DFT results

strontium orthogermanate (Fddd), In replacing Ge (In_Ge), 1 out of 4; r²SCAN+rVV10; total magnetization of the cell 1 Bohr magnetons; maximum local spin moment 0.198 Bohr magnetons
TaOCl₂Br (C2/m), neutral Br vacancy (V_Br), supercell of 30 atoms; r²SCAN+D3(BJ); total magnetization of the cell 1 Bohr magnetons; maximum local spin moment 0.200 Bohr magnetons
magnesium acetylide (P4₂/mnm), Au replacing Mg (Au_Mg), 6.25% Au substitution; GGA-PBEsol; total magnetization of the cell 1 Bohr magnetons; maximum local spin moment 0.335 Bohr magnetons
Cs₂MnF₅ (P4/mmm), Cd replacing Mn (Cd_Mn), 1 out of 4; r²SCAN+rVV10 (remark: not the ground state); total magnetization of the cell 11 Bohr magnetons; maximum local spin moment 3.279 Bohr magnetons
stannite Cu₂CdSiTe₄ (I4̄2m), Ta replacing Cd (Ta_Cd), 20% Ta substitution; rev-vdW-DF2 (remark: doubtful); total magnetization of the cell 0.498 Bohr magnetons; maximum local spin moment 0.313 Bohr magnetons
Ba₃NiN₂O (P4/mmm), Cl replacing O (Cl_O), 1 out of 4; r²SCAN+rVV10 (remark: doubtful: the moment doesn't fit the electron count, so bands are partly filled on this k-mesh); total magnetization of the cell 7.437 Bohr magnetons; maximum local spin moment 1.013 Bohr magnetons
LiBa2CuP2 (P-6m2), Cd substituting for Li, 1 in 4; DFT-LDA (remark: doubtful); total magnetization of the cell 0.107 Bohr magnetons; maximum local spin moment 0.005 Bohr magnetons
MgBi₂F₁₂ (P1̄), O replacing F (O_F) (site 4 of 6), 1 out of 24; r²SCAN+D3(BJ); total magnetization of the cell 1 Bohr magnetons; maximum local spin moment 0.910 Bohr magnetons
TiSe₂O₆ (R3), vanadium replacing Ti, 1 out of 4; DFT-LDA; total magnetization of the cell 1 Bohr magnetons; maximum local spin moment 0.988 Bohr magnetons
Ga3Al4N7 (R-3m), Zn substituting for Al (site 2 of 2), 6.25% Zn; MS-PBEl; total magnetization of the cell 1 Bohr magnetons; maximum local spin moment 0.136 Bohr magnetons
ordered WS₀.₅Se₀.₅Te (P3m1), Sb replacing Te (Sb_Te) (site 1 of 2), 25% Sb substitution; TASK (remark: doubtful); total magnetization of the cell 0.469 Bohr magnetons; maximum local spin moment 0.264 Bohr magnetons
Mg₂CuGaSe₄ (I4̄2m), I replacing Se (I_Se), 1 out of 20; r²SCAN+D3(BJ)-ATM; total magnetization of the cell 0.926 Bohr magnetons; maximum local spin moment 0.238 Bohr magnetons
AgTlI2 (I4/mcm), neutral I interstitial, 32-atom cell; r²SCAN; total magnetization of the cell 1 Bohr magnetons; maximum local spin moment 0.315 Bohr magnetons
ReOCl₄ (I4), P replacing O (P_O), 1 out of 5; optB88-vdW; total magnetization of the cell 4.007 Bohr magnetons; maximum local spin moment 0.702 Bohr magnetons
AsS₂ (P2₁), Fe replacing S (Fe_S) (site 4 of 8), 1 out of 16; r²SCAN+rVV10; total magnetization of the cell 2 Bohr magnetons; maximum local spin moment 2.427 Bohr magnetons
Ga₄N₃P (Pmn2₁), neutral Ga vacancy (V_Ga) (site 3 of 3), supercell of 32 atoms; N12; total magnetization of the cell 3.001 Bohr magnetons; maximum local spin moment 0.531 Bohr magnetons
calcium orthostannate (Pbam), Y replacing Sn (Y_Sn), 1 out of 4; r²SCAN+D3(BJ); total magnetization of the cell 0.999 Bohr magnetons; maximum local spin moment 0.324 Bohr magnetons
Ba₃TiFe₂O₉ (P3̄m1), Ga replacing Fe (Ga_Fe) (site 3 of 3), 1 out of 4; GGA-PBEsol; total magnetization of the cell 11 Bohr magnetons; maximum local spin moment 3.941 Bohr magnetons
Ba₂BiNbO₆ (R3), neutral Nb self-interstitial (Nbᵢ), supercell of 30 atoms; HSE (remark: doubtful); total magnetization of the cell 0.500 Bohr magnetons; maximum local spin moment 0.194 Bohr magnetons
Ba₂RuInO₆ (Fm3̄m), N replacing O (N_O), 1 out of 18; r²SCAN (remark: not the ground state); total magnetization of the cell 6 Bohr magnetons; maximum local spin moment 1.737 Bohr magnetons
Ba3CaSe4 (P4/mmm), neutral Ca vacancy, 32-atom cell; r²SCAN (remark: doubtful: the moment doesn't fit the electron count, so bands are partly filled on this k-mesh); total magnetization of the cell 1.577 Bohr magnetons; maximum local spin moment 0.132 Bohr magnetons
Ac2O3 (P-3m1), neutral Ac vacancy, 30-atom cell; r²SCAN; total magnetization of the cell 3 Bohr magnetons; maximum local spin moment 0.408 Bohr magnetons
GeAs₂Te₄ (R3̄m), vanadium replacing Ge, 1 out of 4; r²SCAN+rVV10; total magnetization of the cell 3 Bohr magnetons; maximum local spin moment 2.664 Bohr magnetons
In2Ga3AsSb4 (Cm), neutral Ga vacancy (site 3 of 3), 30-atom cell; DFT-LDA (remark: doubtful: the moment doesn't fit the electron count, so bands are partly filled on this k-mesh); total magnetization of the cell 0.502 Bohr magnetons; maximum local spin moment 0.048 Bohr magnetons